DFT-r2SCAN run on Rb₃Cu₂MgF₉ [Cmcm] finished: lowest optical vibration at Γ in either order = -50 cm⁻¹
r2SCAN+U run on CaMo₂O₄ [Fd-3m] finished: lowest optical vibration at Γ in either order = 129 cm⁻¹, spin-phonon shift at Γ = 52 cm⁻¹
r2SCAN+U+rVV10 run on potassium enneachloroditungstate(III) (K₃W₂Cl₉) [P6₃/m] finished: lowest optical vibration at Γ in either order = -17 cm⁻¹